Calculated properties

compound & space group & system & theory & remark & surface formation energy [J/m^2] \\
\hline
Mg$_{6}$SSe$_{5}$ (010) surface & C2/m, No. 12 & 5.7 Å film & HSE06 & - & 0.9 \\
TiAu2Cu & P4/mmm & (110) surface, 6.3 Å film & EAM (force field) & - & 1.2 \\
Ta$_{4}$Pd (001) surface & Fmmm, No. 69 & 11.1 Å film & HSE06 & doubtful: it includes the strain energy of another functional's geometry & 2.6 \\
AgAl$_{3}$ (110) surface & P4/nmm, No. 129 & 6.1 Å film & EAM (force field) & - & 1.0 \\
AgIn5 & P4/mmm & (110) surface, 9.2 Å film & SevenNet-l3i5 (machine-learned potential) & - & 0.3 \\
MnFe$_{4}$Ni (010) surface & Amm2, No. 38 & 8.5 Å film & PET-OMat-S (machine-learned potential) & - & 2.4 \\
Mn$_{3}$Co$_{5}$Ni$_{2}$ (110) surface & P4/mmm, No. 123 & 6.9 Å film & MEAM (force field) & not the ground state & 1.9 \\
LaYAuZn (110) surface & P4mm, No. 99 & 7.7 Å film & vdW-DF-C09 & doubtful: it includes the strain energy of another functional's geometry & 1.4 \\
Y$_{3}$Te$_{2}$S$_{2}$ (001) surface & C2/m, No. 12 & 14.4 Å film & GGA-PBEsol & - & 0.4 \\
MnPd4 & I4/m & (110) surface, 12.9 Å film & GGA-PBEsol & not the ground state & 2.1 \\
Au$_{3}$Sb$_{2}$ (10-11) surface & P-3m1, No. 164 & 9.5 Å film & SCAN+rVV10 & doubtful: it includes the strain energy of another functional's geometry & 0.5 \\
CrAl$_{3}$ (0001) surface & P6$_{3}$/mmc, No. 194 & 4.5 Å film & CHGNet 0.3.0 (machine-learned potential) & - & 0.7 \\
CoCu$_{4}$Al$_{5}$ (100) surface & C2/m, No. 12 & 5.0 Å film & HSE06 & doubtful: it includes the strain energy of another functional's geometry & 1.6 \\
Sr2RuCuO6 & I4/m & (100) surface, 10.5 Å film & r²SCAN & doubtful & 1.0 \\
Co$_{5}$GeSi$_{4}$ (110) surface & P4/m, No. 83 & 13.6 Å film & HSE06 & doubtful: it includes the strain energy of another functional's geometry & 0.8 \\
HfMoGe (001) surface & Pnma, No. 62 & 16.5 Å film & PET-OMat-S (machine-learned potential) & - & 2.1 \\
HfRu2Si2 & I4/mmm & (100) surface, 6.1 Å film & r²SCAN & - & 2.5 \\
SrPdP (11-20) surface & P6$_{3}$/mmc, No. 194 & 6.1 Å film & HSE06 & doubtful: it includes the strain energy of another functional's geometry & 1.0 \\
CoNi$_{2}$Al$_{4}$ (0001) surface & R-3m, No. 166 & 6.5 Å film & GGA-PBEsol & - & 1.8 \\
YbBr$_{2}$ (ytterbium(II) bromide) & Pnnm, No. 58 & (001) surface plane, 10.6 Å film & GGA-PBEsol & - & 0.4 \\
Cs$_{2}$PbCl$_{2}$At$_{2}$ (100) surface & I4/mmm, No. 139 & 14.1 Å film & GGA-PBEsol & - & 0.1 \\
LaLuO$_{3}$ (lanthanum lutetium oxide) & P6$_{3}$/mmc, No. 194 & (11-20) surface plane, 7.6 Å film & r²SCAN & - & 1.2 \\
Zr$_{2}$N$_{2}$S (11-20) surface & P-3m1, No. 164 & 7.2 Å film & HSE03 & doubtful: it includes the strain energy of another functional's geometry & 1.6 \\
ZnGeN$_{2}$ (zinc germanium nitride) & R3m, No. 160 & (11-20) surface plane, 8.0 Å film & r²SCAN & - & 1.4 \\
NbCuSn (010) surface & Pnma, No. 62 & 7.8 Å film & optPBE-vdW & doubtful: it includes the strain energy of another functional's geometry & 1.6 \\
CsCrSe$_{2}$ (11-20) surface & R-3m, No. 166 & 3.9 Å film & HSE06 & doubtful: it includes the strain energy of another functional's geometry & 0.2 \\
ZrGeO4 & I41/amd & (110) surface, 9.5 Å film & r2SCAN+rVV10 & - & 1.5 \\
Sc5Au4In & P4/mmm & (101) surface, 13.2 Å film & r²SCAN & - & 1.5 \\
Cs$_{2}$TaI$_{6}$ (111) surface & Fm-3m, No. 225 & 13.1 Å film & LDA & doubtful: it includes the strain energy of another functional's geometry & 0.1 \\
Nb$_{6}$Ru$_{7}$ (10-11) surface & R-3m, No. 166 & 13.1 Å film & HSE06 & doubtful: it includes the strain energy of another functional's geometry & 2.4 \\
Hf$_{5}$In (10-10) surface & P-62m, No. 189 & 4.7 Å film & BEEF-vdW & doubtful: it includes the strain energy of another functional's geometry & 2.1 \\
V$_{8}$AlGe$_{2}$ (110) surface & C2/m, No. 12 & 7.9 Å film & WC & doubtful: it includes the strain energy of another functional's geometry & 2.9 \\